InGaZnO4 in the amorphous state, O atom (bonded to 1 In and 2 Ga; 2.91 Å from the defect) at interstitial H (charge -1; as H on metal; nearest metals Ga at 1.7 Å, Zn at 1.7 Å, Ga at 3.0 Å, In at 3.3 Å and Ga at 3.4 Å) by HSE06 on r2SCAN geometries (remark: such values missed their lab check; a learned potential made the glass; the structure isn't a minimum in HSE06; usually not the lowest form at this charge) => quadrupole coupling C_Q of ¹⁷O 5.81 MHz